Calculated properties

Q: What does DFT (r2SCAN) give for MgP2 (P43212)?
A: The bulk over shear modulus is 2.35, the longitudinal sound speed is 6.64 km/s, the transverse sound speed is 3.46 km/s, the mean sound speed is 3.87 km/s, the Debye temperature is 405 K and the minimum lattice thermal conductivity is 0.93 W/(m K).